r²SCAN shifted to the HSE06 gap predicts that triclinic Ag2ZrSe3 (P1) has a refractive index at 589 nm for light polarized at 49° to a of 4.09, a refractive index n for 589 nm light polarised at 44° to the c axis of 4.19 and a refractive index at 589 nm for light polarized at 13° to b of 4.51.
r²SCAN+rVV10 shifted to the HSE06 gap predicts that NaOsCl6 (P42/m) has a n⊥c (λ = 589 nm) of 2.49 and a refractive index for 589 nm light polarised parallel to the c-axis of 2.35.